Task: estimate the r2SCAN+rVV10 result for glassy S76Sb24 (remark: a learned potential made the glass; its conductivities tend to be high).
Answer: Cahill-Pohl minimum thermal conductivity at 300 K 0.31 W/(m K), Cahill-Pohl minimum thermal conductivity at high temperature 0.32 W/(m K), longitudinal speed of sound 2.50 km/s and transverse speed of sound 1.34 km/s

Q: What does r2SCAN+rVV10 give for amorphous In73Zn27 oxide (remark: a learned potential made the glass)?
A: The Cahill-Pohl minimum thermal conductivity at 300 K is 0.87 W/(m K), the Cahill-Pohl minimum thermal conductivity at high temperature is 0.96 W/(m K), the longitudinal speed of sound is 4.87 km/s and the transverse speed of sound is 2.38 km/s.

Task: estimate the r2SCAN+rVV10 result for amorphous Si39Ge25S36 (remark: a learned potential made the glass; its conductivities tend to be high).
Answer: Cahill-Pohl minimum thermal conductivity at 300 K 0.68 W/(m K), Cahill-Pohl minimum thermal conductivity at high temperature 0.74 W/(m K), longitudinal speed of sound 4.87 km/s and transverse speed of sound 2.85 km/s

Q: What does r2SCAN+rVV10 give for amorphous Ge35Te65 (remark: a learned potential made the glass; its conductivities tend to be high)?
A: The Cahill-Pohl minimum thermal conductivity at 300 K is 0.27 W/(m K), the Cahill-Pohl minimum thermal conductivity at high temperature is 0.27 W/(m K), the longitudinal speed of sound is 2.40 km/s and the transverse speed of sound is 1.32 km/s.

Task: estimate the r2SCAN+rVV10 result for glassy B0.68Na0.17P0.15O1.48 (remark: a learned potential made the glass).
Answer: Cahill-Pohl minimum thermal conductivity at 300 K 0.99 W/(m K), Cahill-Pohl minimum thermal conductivity at high temperature 1.1 W/(m K), longitudinal speed of sound 4.93 km/s and transverse speed of sound 2.75 km/s

Task: estimate the r2SCAN+rVV10 result for glassy In0.42Zn0.35Ga0.23O1.32 (remark: a learned potential made the glass).
Answer: Cahill-Pohl minimum thermal conductivity at 300 K 0.92 W/(m K), Cahill-Pohl minimum thermal conductivity at high temperature 1.0 W/(m K), longitudinal speed of sound 5.00 km/s and transverse speed of sound 2.49 km/s

Task: estimate the r2SCAN+rVV10 result for glassy Hf0.77Si0.09Zr0.09Ta0.05O2.025 (remark: a learned potential made the glass).
Answer: Cahill-Pohl minimum thermal conductivity at 300 K 0.94 W/(m K), Cahill-Pohl minimum thermal conductivity at high temperature 1.0 W/(m K), longitudinal speed of sound 4.84 km/s and transverse speed of sound 2.50 km/s

Q: What does r2SCAN+rVV10 give for glassy Ti0.42Al0.29Hf0.29O1.855 (remark: a learned potential made the glass)?
A: The Cahill-Pohl minimum thermal conductivity at 300 K is 1.1 W/(m K), the Cahill-Pohl minimum thermal conductivity at high temperature is 1.3 W/(m K), the longitudinal speed of sound is 5.92 km/s and the transverse speed of sound is 3.14 km/s.